First-principles data

According to r2SCAN+rVV10, MgBaH₂F₂ (Cmc2₁) has a density of 3.94 g/cm³ and a cohesive energy of 4.02 eV/atom.

At the HSE06 hybrid DFT level, Ca₂SeS (R3̄m) shows an energy of formation of -2.26 eV/atom.